InGaZnO4 quenched into the amorphous state at 270 K ps⁻¹, O atom (bonded to 1 In, 1 Ga and 1 Zn; 2.71 Å from the defect) at interstitial H (charge -1; as H on metal; nearest metals Zn at 1.7 Å, In at 1.8 Å, Zn at 2.9 Å, Ga at 3.2 Å and In at 3.4 Å) / r²SCAN (remark: not checked against measurements; a learned potential made the glass; usually not the lowest form at this charge; includes a lasting rearrangement of the glass; without the cell's charged background, about 0.2 eV higher per unit of positive charge; with the core hole its sign may differ) / initial-state O 1s binding-energy shift (relative to its element's mean in the defect-free film): -0.23 eV / initial-state O 1s binding-energy shift (relative to the same atom without the defect): -0.21 eV